Calculated properties

| Crystal | Space group | Case | Method | Remark | Result |
|---|---|---|---|---|---|
| a 6-atom Ta cluster on α-cristobalite SiO2(101) with 4.9 single silanols per nm² | - | unreacted with the surface | HSE06+D3(BJ)//r2SCAN+rVV10 | the same calculation in r2SCAN+rVV10 missed its lab check; may include a change of the surface itself; rests on an intact structure that is metastable against reacting with the surface; the flat form isn't level | energy of the heaped or upright form less the flat-lying form -4.03 eV |
| Cu$_{2}$O(100) surface bearing 5.6 bridging OH groups per nm², representing the native oxide of copper | - | reaction Ru(tmm)(CO)3 → Ru(tmm)(CO)2* + CO (Ru(tmm)(CO)3 = tricarbonyl(trimethylenemethane)ruthenium) at a full inhibitor layer of aniline (bound by aniline + OH* → C6H6N* + H2O; 4.2 per nm²), 1.43 nm² supercell | rev-vdW-DF2//r2SCAN+rVV10 | not checked against measurements; from a constrained structure, not a true saddle | E$_{TS}$ relative to the separated reactants 3.93 eV; surface reaction barrier starting from the adsorbed state 4.36 eV; increase in TS energy caused by the inhibitor, relative to the uninhibited surface, each at its best site 3.01 eV |
| gallium(III) nitride | P6$_{3}$mc, no. 186 | (0001) ESF | HSE06 on r2SCAN geometries | - | electron potential energy discontinuity at the fault, positive if higher on the cation-face side -0.306 eV |
| surface reaction Mo(NH$_{2}$)(PF$_{3}$)$_{3}$(ads) → Mo(NH)(PF$_{3}$)$_{3}$(ads) + H(ads) on the Mo/N-terminated (001) plane of β-Mo$_{2}$N | - | - | r2SCAN+rVV10//rev-vdW-DF2 | the same calculation in rev-vdW-DF2 missed its lab check | E$_{TS}$ − E$_{IS}$, with the adsorbed reactant as initial state 1.55 eV |